{"compound": "KTlTe₅", "space_group": "Cm", "method": "M06-SX", "computed widest band gap in the vicinity of the Fermi level [eV]": 0.786, "computed E_gap (HOMO-LUMO) [eV]": 0.786}
{"compound": "Rb₂AgPS₄", "space_group": "P1̄", "system": "neutral missing S atom (site 2 of 4), 32-atom cell, from the pure elements", "method": "optB88-vdW", "remark": "doubtful: it includes the strain energy of another functional's geometry", "formation enthalpy [eV]": 1.8}